{"compound": "LiNiAsO4", "space_group": "Pnma", "method": "r2SCAN+U", "heat of formation [eV atom⁻¹]": -1.69}